Simulation summary

Formula  Case  Theory  Remark  Preferred charge state for a Fermi level at the valence band top of amorphous ZrO₂ [e]  Equilibrium defect charge in the n-type limit, EF = EC of amorphous ZrO₂ [e]
near-interfacial V_O defect with one H atom added, a-ZrO₂ on a-Al₂O₃  0.1 Å from interface 1 on the amorphous Al₂O₃ side  HISS  one site in one model; shallow levels aren't counted; the passivant doesn't stay bonded at the defect; the defect moves or rebonds away from this site; includes a wider rearrangement of the stack  3  -1